{"formula": "TiN(111) + 1 ML O (next-layer N sites) + 1/3 ML H (on O)", "case": "reaction Mo(C6H6)2 → Mo(C6H6)* + C6H6, 0.93 nm² cell", "xc": "rev-vdW-DF2//r²SCAN+rVV10", "remark": "r2SCAN+rVV10 missed its lab check on barriers; a lower path may exist; a structure isn't fully relaxed", "activation barrier (from the adsorbed state) [eV]": 1.74, "transition-state energy (relative to the separated reactants) [eV]": 0.85}
{"formula": "amorphous HfO2 with 6.7 OH per nm²", "case": "reaction O-H* + Hf(MeCp)2Me(OMe) → O-Hf(MeCp)2(OMe)* + CH4 (Hf(MeCp)2Me(OMe) = methoxo(methyl)bis(methylcyclopentadienyl)hafnium) at a full inhibitor layer of ethanol (bound by EtOH + OH* → C2H5O* + H2O; 5.9 per nm²), 1.19 nm² cell, gas at 10 Pa", "xc": "transition-state theory on rev-vdW-DF2//r²SCAN+rVV10", "remark": "not checked against measurements; a higher saddle may lie on the way; a surface atom is drawn up, over an unknown barrier; an unconfirmed saddle; one patch of a glass that a learned potential made; with estimated vibrations", "log10 of the net rate per site in s⁻¹, ignoring competing reactions (150 °C)": -35.2, "log10 of the net rate per site in s⁻¹, ignoring competing reactions (250 °C)": -29.4, "log10 of the net rate per site in s⁻¹, ignoring competing reactions (350 °C)": -25.4}
{"formula": "a-SiO2 with a surface OH coverage of 4.1 per nm²", "case": "reaction C10H23OSi* + H* → C10H24OSi at a full inhibitor layer of (dimethylamino)dimethyl(octyl)silane (bound by SiMe2(nOct)(NMe2) + H* → SiC10H23* + C2H7N; 2.8 per nm²), 1.45 nm² cell", "xc": "HSE06-D3(BJ)//r²SCAN+rVV10", "remark": "r2SCAN+rVV10 missed its lab check on layers' densities and losses; one patch of a glass that a learned potential made; the slab has a lower form", "reaction energy (to the adsorbed products) [eV]": 1.86, "reaction energy (to the separated products) [eV]": 3.08, "desorption energy of the gaseous product [eV]": 1.22}
{"formula": "clean Cu(100) surface", "case": "reaction Ru(EtCp)2 → C14H17Ru* + H* (by C-H scission; Ru(EtCp)2 = bis(ethylcyclopentadienyl)ruthenium) at a full inhibitor layer of (dimethylamino)trimethylsilane (bound by SiMe3(NMe2) → SiC5H14N* + ½ H2; 2.0 per nm²), less one molecule per cell,, 1.01 nm² cell", "xc": "r²SCAN+rVV10", "remark": "not checked against measurements", "transition-state energy (relative to the separated reactants) [eV]": 0.01, "shift of the transition-state energy by the inhibitor (inhibited less uninhibited surface, each at its best site) [eV]": 0.14, "reaction energy (from the separated reactants to the adsorbed products) [eV]": -0.83}